At the PBEsol level, Ir$_2$PtCuAl$_8$ [C222] (ε = +2.4% along [001], all other strain components zero) (remark: doubtful: the average over energy may be far from the value at the Fermi level itself, and can even change the other way) shows an average DOS within approximately ±0.4 eV of the Fermi level of 0.434 states/eV per atom.
At the PBE level, ordered Ge$_{0.875}$Si$_{0.125}$ [Pmm2] (biaxially strained by +3% in the (100) plane, cell otherwise fixed) shows a ΔE vs. the undeformed cell of 19.02 meV per atom and a ⟨σ$_∥$⟩ (tension positive) of 3.984 GPa.
At the MACE-MPA-0 (machine-learned potential) level, Y$_2$GeSiO$_7$ [Pm] shows a bulk modulus B of 101 GPa.
At the SevenNet-l3i5 (machine-learned potential) level, BaSrPb$_2$O$_6$ [P4/mmm] shows an E$_f$ of -1.65 eV per atom.
According to PBEsol, TmFe2In [Fm-3m] has a C$_{11}$ of 123.8 GPa, a C$_{12}$ of 72.95 GPa, a C$_{44}$ of 46.91 GPa, a VRH Poisson's ratio of 0.320, a speed of sound (longitudinal, polycrystalline) of 3.709 km s⁻¹ and a polycrystalline transverse sound velocity of 1.907 km s⁻¹.
According to PBEsol, Sr$_2$MnCoO$_6$ [Fm-3m] has a magnetic moment per atom of 0.58 Bohr magnetons per atom.
At the r2SCAN level, Ag3NO4 [P-43n] shows a lowest zone-center optical phonon frequency (negative if imaginary) of -53.33 1/cm.
According to PBE, delta-WN (uniaxial strain ε = +1.6% along [1-100]) has an average lateral strain of -0.382 %.
According to PBE, cubic SrHfO3 [Pm-3m] has a bulk modulus B of 163 GPa.
According to HSE06@PBE, SrSnHf$_2$O$_6$ [P4/mmm] has a calculated smallest direct gap of 4.175 eV.
At the PBE level, rocksalt RbBr shows an electron band mass of 0.39 m_0.
At the r2SCAN level, RbNa$_2$FeF$_5$ [P4/mbm] shows a magnetic moment per atom of 0.45 Bohr magnetons per atom.
According to PBE, TiNbAlC [P-3m1] has an average DOS within approximately ±0.2 eV of the Fermi level of 0.313 states/eV per atom.
According to SCAN, ordered AlSb$_{0.25}$As$_{0.75}$ [P-43m] (uniaxial strain ε = +1.5% along [001]) has an electron band mass of 0.17 m_0.
At the PBEsol level, rhodochrosite (MnCO3) [R-3c] shows an electron band mass of 1.42 m_0.
At the MACE-MPA-0 (machine-learned potential) level, IrCo$_3$Si$_4$ [R3] shows an E$_f$ of -0.61 eV per atom.